crystal; space group; case; theory; remark; result; lab value
orthorhombic MgCdGa2Al2O8; #44; -; r2SCAN; -; longest O–neighbour distance in the first coordination sphere 2.098 Å; -
orthorhombic TaNbCN; #25; -; r2SCAN; doubtful: it includes the strain energy of another functional's geometry; enthalpy of formation -0.83 eV atom⁻¹; -
rhombohedral AgAl intermetallic; #166; (0001) plane strained biaxially by -1.2%; PBEsol; -; volume per atom 16.0 Å3/atom; -
MoO3 (molybdic anhydride); -; 2D sheet, biaxially strained in plane by -2%; LDA; -; VBM depth below vacuum 8.66 eV; -
Al3NPAs; P3m1; -; PET-OMAD-S (machine-learned potential); -; bulk elastic modulus 91 GPa; -
orthorhombic TaTi3Si3Ge; #25; (001) plane strained biaxially by +2.4%; PBEsol; -; "longest Si–neighbour distance in the first coordination sphere 2.964 Å; relative change in the (001) interplanar spacing -2.418 %"; -
trigonal MgCd2BeS4 (magnesium cadmium beryllium sulfide); #156; -; PET-OMat-S (machine-learned potential); -; "c44 16.18 GPa; Poisson's ratio (Voigt–Reuss–Hill average) 0.377; polycrystalline P-wave velocity 4.669 km s⁻¹; transverse acoustic velocity vT in polycrystalline form 2.076 km s⁻¹; Debye temperature from elastic constants 247.3 K"; -
monoclinic HfZr2CrN4 (hafnium zirconium chromium nitride); #12; -; SCAN; -; "density of states within about 0.2 eV of the Fermi energy 0.302 states/eV per atom; near-EF spin polarization -0.88 %; maximum spin magnetic moment on a single atom 2.518 μ_B"; -
monoclinic InAl5P3As3; #8; -; PET-MAD-S 1.6 (machine-learned potential); -; softest optical mode frequency at q = 0 (negative if unstable) 52.24 cm^-1; -
BiSbTe3; -; 2D sheet; r2SCAN; -; calculated band-gap energy 1.06 eV; -
trigonal VSnS4 (vanadium tin sulfide); #156; (0001) plane strained biaxially by -1.5%; PBE+D3(BJ); -; "maximum spin magnetic moment on a single atom 1.085 μ_B; strain energy per atom 4.985 meV per atom; average in-plane stress (tensile positive) -2.644 GPa"; -
tetragonal CaMgF4 (calcium magnesium fluoride); #123; +2% biaxial strain in (100), no Poisson relaxation; PBE0@PBE; -; calculated band-gap energy 8.88 eV; -
CdZn3Te4; P3m1; -1.2% biaxial strain in the (0001) plane; PBEsol; -; volume per atom 29.0 Å3/atom; -
hexagonal MgZn2O3 (magnesium zinc oxide); #186; using the CdZn2O3 cell parameters; MACE-MPA-0 (machine-learned potential); -; "c44 36.88 GPa; Poisson's ratio (Voigt–Reuss–Hill average) 0.235; polycrystalline P-wave velocity 5.478 km s⁻¹; transverse acoustic velocity vT in polycrystalline form 3.225 km s⁻¹; Debye temperature from elastic constants 443.3 K"; -
moissanite-6H (carborundum); -; (10-10) plane strained biaxially by +2%; HSE06@PBE; -; calculated minimum direct band gap 4.082 eV; unstrained SiC (cubic, F-43m): smallest direct gap 6.0 eV (300 K)
Eu6ZnIn; P-6m2; -; PET-OMat-S (machine-learned potential); without LO-TO splitting; maximum zone-center phonon frequency (no LO-TO splitting) 97 cm^-1; -